{"formula": "monoclinic hafnium(IV) oxide", "case": "C_{O}–Ca_{Hf}, charge 0, spin 1, on the O site with 3 Hf at a mean 2.08 Å, about C1 symmetry, nucleus: Hf with 6 O at 2.10 to 2.17 Å and 1 C at 2.34 Å, 2.34 Å from the atom with the most spin", "xc": "r2SCAN on HSE06 geometries", "remark": "the isotropic part lacks core polarization", "¹⁷⁷Hf isotropic hyperfine parameter a_iso [MHz]": 48.8, "¹⁷⁷Hf anisotropic hyperfine parameter b (A∥ = a + 2b) [MHz]": 4.88}